Computed values

## gallium mononitride, F in an interstitial position adjacent to a B atom occupying a Ga lattice site (F(i)–B(Ga)), charge 0, C1 but nearly Cs symmetry, local vibrational mode: the 2nd highest of 7
r2SCAN results
share of the mode's kinetic energy (on an N 1.62 Å from the defect's B, the higher in share of 2 such): 0.27
share of the mode's kinetic energy (on the defect's F): 0.22
share of the mode's kinetic energy (on an N 1.62 Å from the defect's B, the lower in share of 2 such): 0.17
share of the mode's kinetic energy (on an N 1.63 Å from the defect's B): 0.16
share of the mode's kinetic energy (on the defect's B): 0.08
share of the mode's kinetic energy (on an N 2.00 Å from the defect's F): 0.04

## gallium monoarsenide, H in an interstitial position adjacent to As on the Ga site (H(i)–As(Ga)), charge -1, C3v symmetry, local vibrational mode: the 2nd highest of 2, a bend or wag of H across its bond to As, 2-fold degenerate
r2SCAN results
share of the mode's kinetic energy (on the defect's H): 0.99